Computed values

SevenNet-l3i5 (machine-learned potential) predicts that LiAg2F4 (Fd-3m) has a ΔEf of -1.60 eV per atom.
BEEF-vdW predicts that triclinic AuK2I3Br2 (P-1, no. 2) (remark: doubtful: it includes the strain energy of another functional's geometry) has a ΔEf of -1.03 eV per atom.
hybrid DFT (HSE06) predicts that orthorhombic Zn2Rh3Lu3Mg (Amm2, no. 38) (remark: doubtful: it includes the strain energy of another functional's geometry) has a ΔEf of -0.81 eV per atom.
DFT (r2SCAN) gives tetragonal Pd2PtLi (P4/mmm, no. 123) a ΔEf of -0.33 eV per atom.